Simulation summary

HISS predicts that Cs2Al2BiAsH2 [P3m1] (1 + 1 superlattice) has a calculated energy band gap of 1.0 eV. hybrid DFT (HSE06) gives Cd2MgCaSrBaSb2As2 [Cm] ((2+2) SL) a calculated energy band gap of 0.9 eV. PBEsol+DMFT gives MnTi2 [I4/mmm] a calculated energy band gap of 0.0 eV. hybrid DFT (HSE06) predicts that Ba2KCsSb2 [P-6m2] ((2+2) SL) has a calculated energy band gap of 0.9 eV. DFT (PBEsol) gives Ga2AlIr2La2 [Cm] a calculated energy band gap of 0.0 eV. DFT (LDA) gives a nanosheet of LaFI2 (double layer, interlayer rotation 180°, I at the F top site) a calculated energy band gap of 2.8 eV. rev-vdW-DF2 gives montroydite (HgO) a calculated energy band gap of 1.0 eV. When it is measured, the band gap is 2.19 eV (photoconductivity). DFT (PBEsol) predicts that Au3RbKCsAs2 [R3m] ((1+1) SL) has a calculated energy band gap of 1.0 eV. hybrid DFT (HSE06) predicts that RhTa3 [Pm-3n] has a calculated energy band gap of 0.0 eV. In experiments on it, the band gap is 0 eV (A15, a metal, no gap). DFT (r2SCAN) gives AuCuNiSr [Pc] ((2+2) SL) a calculated energy band gap of 0.0 eV. hybrid DFT (HSE06) gives CoPt2 [I4/mmm] a calculated energy band gap of 0.0 eV. hybrid DFT (HSE06) predicts that PtCoMgSi2 [C2/m] ((1+1) SL) has a calculated energy band gap of 0.0 eV. PBE0-1/3 gives LaCmBr6 [P-6] a calculated energy band gap of 5.7 eV. PBEsol+DMFT gives Cd2Zn4NiFe [P4/mmm] a calculated energy band gap of 0.0 eV. hybrid DFT (HSE06) predicts that Au4Pd4PtBa3 [P2] ((2+2) SL) has a calculated energy band gap of 0.0 eV. r2SCANh predicts that SnBaN2 [I-42d] has a calculated energy band gap of 2.6 eV. MS2 gives TaW2 [Fd-3m] a calculated energy band gap of 0.0 eV. HLE16 gives CdZnMg2SSe3 [Cm] ((2+2) SL) a calculated energy band gap of 2.8 eV. RS-DDH gives Al2SSe2 [I41md] a calculated energy band gap of 4.1 eV. HISS gives Cd6YLa [P4/nmm] ((2+2) SL) a calculated energy band gap of 0.0 eV. AM05 predicts that La2NiCuAs2 [P-6m2] has a calculated energy band gap of 0.0 eV. r2SCAN+SOC predicts that Mo3V3Si2 [R-3] ((2+2) SL) has a calculated energy band gap of 0.0 eV. hybrid DFT (HSE06) predicts that Ag2Ca [P6/mmm] has a calculated energy band gap of 0.0 eV. DD-RSH-CAM gives V2KCsN4 [F-43m] a calculated energy band gap of 1.2 eV. hybrid DFT (HSE06) gives t-ZrO2 (remark: doubtful) a calculated energy band gap of 5.7 eV. In experiments on ZrO2 (P42/nmc), the band gap is 5.8 eV (tetragonal). DFT (LDA) predicts that NiFe3 [C2/m] has a calculated energy band gap of 0.0 eV. vdW-DF-cx predicts that SnPt4Sr2GeSi2 [P-4m2] ((1+1) SL) has a calculated energy band gap of 0.0 eV. DFT (PBEsol) gives WRuO4 [P-421m] ((2+2) SL) (remark: doubtful: the gap is so narrow that the bands may be crossed or inverted) a calculated energy band gap of 0.0 eV. hybrid DFT (HSE06) gives AlSiSb [P3m1] a calculated energy band gap of 0.7 eV. DFT (PBEsol) gives zinc blende ScN a calculated energy band gap of 2.3 eV. When ScN (Fm-3m) is measured, the band gap is 0.9 eV. DFT (PBEsol) gives GaAlRe2Si2 [P4mm] ((1+1) SL) a calculated energy band gap of 0.2 eV. DFT (PBEsol) gives SnGeSi6 [P2221] (2 + 2 superlattice) a calculated energy band gap of 0.3 eV.